(100)-oriented Co3Si surface (space group Pmmn), 4.0 Å thick layer by DFT-HSE06 => theoretical band gap 0.00 eV [observed: bulk Co3Si (phase not stated): band gap 0 eV (metallic, no gap)]
CuNiZr2 (space group P21/m) by vdW-DF3-opt1 => theoretical band gap 0.00 eV
NbAu4, (0001) film, about 12 Å thick ({111} on the underlying cubic axes), with Ag for the outermost Au by WC => theoretical band gap 0.00 eV
FInSe (space group C2/m), two-dimensional crystal, 2 monolayers by HSE06+D3 => theoretical band gap 2.60 eV
CoNiTiZn (space group F-43m) by DFT-HSE06 => theoretical band gap 0.00 eV
(110)-oriented CuHf2Pd surface (space group P4/mmm), 4.6 Å thick layer by DFT-HSE06 => theoretical band gap 0.00 eV
(010)-oriented beta-CO2Rb surface, 16.9 Å thick layer by DFT-PBEsol => theoretical band gap 0.00 eV
(11-20)-oriented Ba2NiPt surface (space group R3m), 8.6 Å thick layer by DFT-r2SCAN => theoretical band gap 0.00 eV